Compound  Symmetry  Case  Method  Result
AsS2  P21  Ge on As's site  the study of a defect (r2SCAN+rVV10, against HSE06's band edges)  ΔH<sub>f</sub> of the defect at E<sub>F</sub> = E<sub>VBM</sub> + E<sub>g</sub>/2 in its most favorable growth limit 0.89 eV
F<sub>7</sub>OPSn  Pbca, No. 61  antimony dopant on a tin site  the study of a defect (r2SCAN+rVV10, against HSE06's band edges)  ΔH<sub>f</sub> of the defect at E<sub>F</sub> = E<sub>VBM</sub> + E<sub>g</sub>/2 in its most favorable growth limit 0.16 eV
AlGaSb<sub>2</sub>  R3m, No. 160  vanadium dopant on a gallium site  the study of a defect (r2SCAN, against HSE06's band edges)  ΔH<sub>f</sub> of the defect at E<sub>F</sub> = E<sub>VBM</sub> + E<sub>g</sub>/2 in its most favorable growth limit 1.23 eV; defect formation energy at mid-gap on the lowest-energy site under the most favorable growth conditions 1.23 eV
orthorhombic germanium monosulfide  -  thallium dopant on a germanium site  the study of a defect (r2SCAN+rVV10, against HSE06's band edges)  ΔH<sub>f</sub> of the defect at E<sub>F</sub> = E<sub>VBM</sub> + E<sub>g</sub>/2 in its most favorable growth limit 0.31 eV
Ag<sub>2</sub>GeHgSSe<sub>3</sub>  Cm, No. 8  palladium dopant on a silver site  the study of a defect (r2SCAN+rVV10, against HSE06's band edges)  ΔH<sub>f</sub> of the defect at E<sub>F</sub> = E<sub>VBM</sub> + E<sub>g</sub>/2 in its most favorable growth limit 1.06 eV
HgMg<sub>3</sub>S<sub>4</sub>  P-43m, No. 215  antimony dopant on a sulfur site  the study of a defect (r2SCAN, against HSE06's band edges)  ΔH<sub>f</sub> of the defect at E<sub>F</sub> = E<sub>VBM</sub> + E<sub>g</sub>/2 in its most favorable growth limit 3.22 eV
bismuth scandate  R3c, No. 161  interstitial oxygen  the study of a defect (r2SCAN, against HSE06's band edges)  ΔH<sub>f</sub> of the defect at E<sub>F</sub> = E<sub>VBM</sub> + E<sub>g</sub>/2 in its most favorable growth limit 1.24 eV; ΔE<sub>f</sub> of the interstitial (E<sub>F</sub> at mid-gap, μ of the pure element) 0.14 eV
mullite-type Al<sub>4</sub>Bi<sub>2</sub>O<sub>9</sub>  -  palladium dopant on an aluminum site  the study of a defect (r2SCAN, against HSE06's band edges)  ΔH<sub>f</sub> of the defect at E<sub>F</sub> = E<sub>VBM</sub> + E<sub>g</sub>/2 in its most favorable growth limit 1.11 eV